Simulation summary

r2SCAN run on Ti3Ru2Al3 (space group Pmm2), -0.8% uniaxial strain along [100] finished: average DOS within approximately ±0.2 eV of the Fermi level = 0.618 states/eV per atom, spin polarization around the Fermi energy = 1.91 %, maximum local spin moment = 0.784 μB
CHGNet 0.3.0+D3(BJ) (machine-learned potential) run on hexagonal ordered W0.75Mo0.25S2 (space group P-6m2) finished: lowest zone-centre optic mode frequency (negative when imaginary) = 12.47 cm-1